First-principles data

## tetragonal AlMg₇ in I4/mmm, point defect Mgᵢ (q = 0), 40-atom host supercell
vdW-DF-cx results
near-Fermi-level density of states (DOS, window half-width ≈ 0.4 eV): 0.417 states/eV per atom

## Ge2SbTe4 in P-1, Se substituting for Te (5-fold site), 1 in 20
HSE06 results
ΔE_sub: -0.1 eV

## rhombohedral ZnPS₃ in R-3, two-dimensional crystal, 2 layers thick
r2SCAN+D3(BJ) results
EA: 3.7 eV

## Hg2SSe in I-42d, neutral Hg vacancy, 32-atom cell
r²SCAN results
mean radial shift ⟨Δr⟩ of the defect's first neighbours (negative if inward): -0.215 Å
maximum displacement of a host atom from its unrelaxed position: 0.292 Å

## monoclinic ordered Zn₀.₅Cd₀.₅WSe₄ in P2
r²SCAN results
reflectance R at λ = 589 nm: 52.40 %
RI at 589 nm: 2.317
imaginary refractive index (589 nm): 2.910
RI at 193 nm: 1.844
imaginary refractive index (193 nm): 1.460

## Ag5Al in Cmmm, (010) surface, 18.1 Å film
LDA results
E_vac − EF: 4.7 eV

## tetragonal MoNb₃ in P4/mmm, point defect V_Mo (q = 0), supercell of 32 atoms, under molybdenum-rich conditions
rev-vdW-DF2 results
remark: doubtful: it includes the strain energy of another functional's geometry
energy of formation: 3.1 eV

## A15 IrTi₃, point defect Cu_Ti, 1 of 24 replaced
HSE06 results
ΔE_sub: 0.5 eV

## tetragonal Ga₃Cu₄AuY₂ in P-4m2, point defect V_Cu (q = 0) (site 1 of 3), 30-atom supercell, elemental reference states
r²SCAN results
energy of formation: 0.8 eV

## monoclinic InPdMg₃ (001) surface in C2/m, 8.7 Å thick layer
r²SCAN results
surface energy γ: 0.8 J/m^2

## TiCrN in P4/nmm, neutral N vacancy, 24-atom cell
PBEsol results
near-Fermi-level density of states (DOS, window half-width ≈ 0.4 eV): 0.562 states/eV per atom

## NbMo4Pt2Cu in P-4m2, neutral Mo-on-Nb antisite, 32-atom cell, from the pure elements
r2SCAN+SOC results
remark: doubtful: it includes the strain energy of another functional's geometry
energy of formation: 0.8 eV

## tetragonal Cu₇Ag (100) surface in I4/mmm, 9.1 Å thick layer
MACE-MPA-0 (machine-learned potential) results
surface energy γ: 1.3 J/m^2

## ZrP in R3m
HSE06 results
near-Fermi-level density of states (DOS, window half-width ≈ 0.4 eV): 0.204 states/eV per atom

## orthorhombic In₂S₃ (indium sulfide) in Cmc2₁, two-dimensional crystal, 1L nanosheet
rVV10 results
ionisation energy: 6.9 eV

## trigonal Mg₂SiO₄ (magnesium orthosilicate) in P-3m1, point defect Fe_Si, 1 of 6 replaced
r²SCAN results
unit-cell parameter a: 5.940 Å
unit-cell edge length c: 4.819 Å
average distance from the dopant site to its 4 nearest neighbors: 1.795 Å
ΔV_atom/V_atom: 0.904 %

## orthorhombic Co₂RhRb₂S₄ in Fmmm
r2SCAN+rVV10 results
remark: doubtful: it includes the strain energy of another functional's geometry
formation energy per atom: -0.9 eV per atom

## triclinic ordered In₀.₂Ga₀.₆Al₀.₂Sb in P1, point defect V_Sb (q = 0) (next to 1 Al and 3 Ga), 30-atom host supercell
TM results
computed energy of the lowest unoccupied state relative to the highest occupied state: 0.000 eV

## cubic ZnNb₃ in Pm-3n, point defect Cᵢ (q = 0), 32-atom host supercell
r²SCAN results
near-Fermi-level density of states (DOS, window half-width ≈ 0.4 eV): 0.987 states/eV per atom

## rhombohedral Ca₃Sr₂Ba₂ in R-3m, point defect Sr_Ca (q = 0) (next to 2 Ba and 6 Sr), 28-atom host supercell
HSE06 results
near-Fermi-level density of states (DOS, window half-width ≈ 0.4 eV): 1.201 states/eV per atom

## heazlewoodite-type trinickel diselenide (10-10) surface, 5.1 Å thick layer
HSE06 results
near-Fermi-level density of states (DOS, window half-width ≈ 0.2 eV): 0.236 states/eV per atom

## hexagonal RhIrMg₄Ge₂ in P-6m2
HSE06 results
remark: doubtful: it includes the strain energy of another functional's geometry
formation energy per atom: -0.6 eV per atom

## IrCu in C2/m, (100) surface, 10.7 Å film
PBEsol results
E_vac − EF: 5.3 eV

## rhombohedral Sb in R-3m, Li substituting for Sb, 1 in 32
r²SCAN results
near-Fermi-level density of states (DOS, window half-width ≈ 0.4 eV): 0.235 states/eV per atom

## InAl4P2As3 in Imm2, Cd substituting for Al (site 1 of 4), 1 in 12
MACE-MPA-0 (machine-learned potential) results
ΔE_sub: 1.1 eV

## BaAg2AlSe4 in I222, (100) surface, 10.4 Å film
r2SCAN+SOC results
remark: doubtful: a label or description may not fit the structure that was computed
near-Fermi-level density of states (DOS, window half-width ≈ 0.2 eV): 0.422 states/eV per atom

## monoclinic Nb₆O in C2/m, point defect V_O (q = 0), 28-atom host supercell
PBEsol results
near-Fermi-level density of states (DOS, window half-width ≈ 0.4 eV): 0.878 states/eV per atom

## tetragonal NiPtMo₆ in P4/mmm, vanadium at the Mo position (next to 8 Mo and 4 Ni), 1 of 24 replaced
r²SCAN results
near-Fermi-level density of states (DOS, window half-width ≈ 0.4 eV): 0.893 states/eV per atom

## Sn₂RuLa₅, (010)-oriented film, approximately 12 Å thick, indexed in the ordered unit cell, with Lu on the outermost La sites
SG4 results
near-Fermi-level density of states (DOS, window half-width ≈ 0.2 eV): 0.983 states/eV per atom

## SrPSe3 in P21/c
HSE06 results
computed VBM–CBM gap: 3.1 eV

## rhombohedral In₃Se₄ in R-3m, point defect Mo_In (6-fold site), 1 of 12 replaced
r²SCAN results
remark: doubtful
total magnetization of the cell: 2.93 μ_B

## trigonal Sn₆CuAu₂Ni₃ in P-3m1
r²SCAN results
formation energy per atom: -0.2 eV per atom